DFT results

Q: What does r²SCAN give for TaNbSi2As2 (space group P4mm)?
A: The number of electrons in occupied 5d states per Ta atom is 4.2, the Ta 5d-band center vs. E_F (occupied states) is -3.28 eV, the number of electrons in occupied 4d states per Nb atom is 4.5, the Nb 4d-band center vs. E_F (occupied states) is -3.11 eV, the number of electrons in occupied 3p states per Si atom is 2.8 and the number of electrons in occupied 4s states per As atom is 1.6.